DFT results

Task: estimate the r2SCAN+U+rVV10 result for Fe4As2O9 (P321).
Answer: volume 12.3 Å³/atom

Task: estimate the DFT-r2SCAN result for GaMo3N5 (Cm).
Answer: density 7.42 g/cm³, energy above competing phases 257 meV/atom, cohesive energy 5.18 eV/atom and states at Fermi level 0.28 per eV per atom